ordered In0.4Al0.6N (space group #166) (at 5 GPa) was studied in PET-OMat-S (machine-learned potential), where its lattice thermal conductivity at 300 K, averaged over x, y and z equals 10.53 W m-1 K-1, its κ_lat ⊥ c at 300 K equals 11.95 W m-1 K-1, its c-axis phonon thermal conductivity κ_ph at T = 300 K equals 7.675 W m-1 K-1 and its mean phonon thermal conductivity κ_ph at 300 K, excluding phonon-isotope scattering equals 10.54 W m-1 K-1.
Within MS-B86bl, CaMgRh2N2 (space group Fmmm) is found to have a formation energy from the elements of -0.25 eV per atom.
NiPtAg2O4 (space group #10) (+3% uniaxial strain along [010]) was studied in HSE06, where its frequency of the lowest Γ-point optical mode (negative values denote imaginary frequencies) equals 28.46 cm-1.
rhombohedral LiNbO3 (space group #161) was studied in PET-OMat-S (machine-learned potential), where its frequency of the lowest Γ-point optical mode (negative values denote imaginary frequencies) equals 140.2 cm-1.
Zr2AlSi2 (space group #15) was studied in PBEsol, where its average volume per atom equals 16.7 Å^3/atom.
Within HSE06, LiBiOSe (space group #129) (-0.75% biaxial strain in the (001) plane) is found to have a calculated band gap E_g of 1.99 eV.
Within HSE06, Sc2N (space group #166) is found to have an electronic DOS in a window of about ±0.2 eV centered on the Fermi energy of 0.575 states/eV per atom.
BeCdSi2P4 (space group #82) was studied in CAM-B3LYP, where its calculated band gap E_g equals 4.78 eV.
ordered KYSe0.5S1.5 (space group #8) was studied in PET-OMat-S (machine-learned potential), where its G_VRH equals 22.70 GPa, its isotropic Young's modulus in the Voigt–Reuss–Hill (VRH) scheme equals 57.16 GPa, its ω_max(Γ) of the simulation cell equals 258.4 cm-1, its mixing enthalpy with respect to P-3m1 KYS2 and P-3m1 KYSe2 equals 4.529 meV/atom, its ν_VRH equals 0.259 and its longitudinal acoustic velocity (polycrystalline average) equals 4.622 km/s.
Within optB88-vdW, Rb2PdF3Cl (space group #38) is found to have an average volume per atom of 21.9 Å^3/atom.
ordered ZnS0.5Se0.5 (space group #156) was studied in PET-OMat-S+D3(BJ) (machine-learned potential), where its average volume per atom equals 21.1 Å^3/atom.
Within r2SCAN, Ga4PSb3 (space group Cmmm) is found to have a formation energy from the elements of 0.07 eV per atom.